Computed values

We ran DFT (PBE) on HfS8SnZr2 (C2/m) (under biaxial strain of -1.5% in the (001) plane) and found that its a-axis length is 12.58 angstrom, its b-axis lattice constant is 7.298 angstrom, its unit-cell parameter c is 7.419 angstrom, its mass density is 4.340 g cm⁻³, its mean nearest-neighbor separation is 2.563 angstrom and its shortest Sn nearest-neighbour distance is 2.603 angstrom.
We ran DFT (r2SCAN) on CN5Nb5Zr (P3m1) (uniaxial [11-20] strain of +2%) and found that its a-axis length is 3.022 angstrom, its unit-cell parameter c is 16.61 angstrom, its mass density is 7.960 g cm⁻³, its mean nearest-neighbor separation is 2.197 angstrom, its shortest Nb nearest-neighbour distance is 2.155 angstrom and its longest Nb bond length in the first coordination shell is 2.298 angstrom.
We ran PBE+D3(BJ) on PtS2 (P-3m1) (-1.6% uniaxial strain along [1-100]) and found that its a-axis length is 3.540 angstrom, its unit-cell parameter c is 4.717 angstrom, its mass density is 8.322 g cm⁻³, its mean nearest-neighbor separation is 2.381 angstrom, its shortest Pt nearest-neighbour distance is 2.381 angstrom and its longest Pt bond length in the first coordination shell is 2.391 angstrom. When unstrained PtS2 (CdI2 type (C6), P-3m1) is measured, a = 3.54, c = 5.02 Å. When unstrained PtS2 (P-3m1) is measured, the density is 7.66 g/cm³ (298 K).
When Cs2O3Pb (Cmcm) (under biaxial strain of +3% in the (001) plane) is calculated with DFT (PBEsol), the a-axis length is 11.61 angstrom, the b-axis lattice constant is 7.991 angstrom, the unit-cell parameter c is 5.997 angstrom, the mass density is 6.221 g cm⁻³, the mean nearest-neighbor separation is 2.428 angstrom and the shortest Pb nearest-neighbour distance is 2.059 angstrom.
We ran DFT (PBE) on Ag6AlBi (Pmm2) (uniaxial [010] strain of -0.75%) and found that its a-axis length is 4.726 angstrom, its b-axis lattice constant is 6.479 angstrom, its unit-cell parameter c is 5.032 angstrom, its mass density is 9.518 g cm⁻³, its mean nearest-neighbor separation is 2.886 angstrom and its shortest Al nearest-neighbour distance is 2.874 angstrom.
When PtS4Sn (P2/m) (at p = 4 GPa) is calculated with PBE+D3(BJ), the a-axis length is 4.897 angstrom, the b-axis lattice constant is 3.615 angstrom, the unit-cell parameter c is 6.227 angstrom, the mass density is 6.659 g cm⁻³, the mean nearest-neighbor separation is 2.417 angstrom and the shortest Sn nearest-neighbour distance is 2.528 angstrom.
When zincblende Si0.5Ge0.5 (F-43m) (uniaxial [111] strain of +1%) is calculated with DFT (PBEsol), the a-axis length is 5.569 angstrom, the mass density is 3.873 g cm⁻³, the mean nearest-neighbor separation is 2.409 angstrom, the shortest Si nearest-neighbour distance is 2.409 angstrom, the longest Si bond length in the first coordination shell is 2.421 angstrom and the strain averaged over the two transverse directions is -0.168 %.
When ordered Mg0.5Zn0.5O (C2/m) (uniaxial [010] strain of +3%) is calculated with DFT (r2SCAN), the a-axis length is 15.43 angstrom, the b-axis lattice constant is 3.088 angstrom, the unit-cell parameter c is 5.138 angstrom, the mass density is 5.229 g cm⁻³, the mean nearest-neighbor separation is 2.088 angstrom and the shortest Zn nearest-neighbour distance is 2.092 angstrom.
We ran DFT (PBEsol) on CaCu5 (P6/mmm) and found that its a-axis length is 5.031 angstrom, its unit-cell parameter c is 3.983 angstrom, its mass density is 6.805 g cm⁻³ and its mean nearest-neighbor separation is 2.538 angstrom. When it is measured, a = 5.092, c = 4.086 Å (CaCu5 type, at 83.1 at.% Cu).
When dicobalt silicide (Co2Si) (Fm-3m) (NM calculation) is calculated with DFT (PBE), the a-axis length is 5.270 angstrom, the mass density is 6.625 g cm⁻³ and the mean nearest-neighbor separation is 2.282 angstrom. As measured, Co2Si (Pnma) has a density of 7.46 g/cm³ (X-ray).
When ordered Ta0.5Nb0.5Te2 (P-6m2) (under biaxial strain of -1% in the (0001) plane) is calculated with rev-vdW-DF2, the a-axis length is 3.626 angstrom, the unit-cell parameter c is 13.94 angstrom, the mass density is 8.204 g cm⁻³, the mean nearest-neighbor separation is 2.798 angstrom, the shortest Ta nearest-neighbour distance is 2.797 angstrom and the longest Ta bond length in the first coordination shell is 2.797 angstrom.
We ran DFT (PBE) on NdCo4Al8 (I4/mmm) and found that its a-axis length is 8.607 angstrom and its unit-cell parameter c is 5.121 angstrom.
When rhombohedral chromium(III) bromide (under biaxial strain of -0.5% in the (0001) plane) is calculated with rev-vdW-DF2, the a-axis length is 6.290 angstrom, the unit-cell parameter c is 18.26 angstrom, the mass density is 4.644 g cm⁻³, the mean nearest-neighbor separation is 2.500 angstrom, the shortest Cr nearest-neighbour distance is 2.500 angstrom and the longest Cr bond length in the first coordination shell is 2.501 angstrom. In the lab, unstrained CrBr3 (BiI3 type, rhombohedral, R-3) shows a = 6.26, c = 18.2 Å (hexagonal axes). In the lab, unstrained CrBr3 (hexagonal, R-3) shows a density of 4.68 g/cm³ (298 K).
We ran DFT (PBE) on GaO8ScTa2 (Imm2) (at p = 5 GPa) and found that its a-axis length is 6.627 angstrom, its b-axis lattice constant is 6.690 angstrom, its unit-cell parameter c is 6.193 angstrom, its mass density is 7.314 g cm⁻³, its mean nearest-neighbor separation is 1.975 angstrom and its shortest Ta nearest-neighbour distance is 1.931 angstrom.
When Ga3Al2As2Sb3 (Cm) is calculated with DFT (PBEsol), the a-axis length is 21.83 angstrom, the b-axis lattice constant is 4.209 angstrom, the unit-cell parameter c is 5.946 angstrom, the mass density is 4.915 g cm⁻³, the mean nearest-neighbor separation is 2.522 angstrom and the β angle of the conventional unit cell is 105.8 °.
We ran DFT (PBE) on AlMn2O4 (Imma) and found that its a-axis length is 6.071 angstrom, its b-axis lattice constant is 6.072 angstrom, its unit-cell parameter c is 8.059 angstrom, its mass density is 4.491 g cm⁻³ and its mean nearest-neighbor separation is 1.866 angstrom.